H-free amorphous silicon oxycarbide with 9 at.% C (Si42C10O64 model), reaction Si-C + H2S → Si-SH + H-C of one molecule with one Si-C bond, at one 1.89 Å bond picked as typical, with the attacked Si bonded to 2 O and 2 C, and the leaving C to 4 Si at angles of 82°, 112° and 120° to the bond, before the molecule comes | r2SCAN+rVV10 (remark: the glass is a bond-switching model) | Bader charge of the attacked Si 3.03 e | Bader charge of the leaving C -2.74 e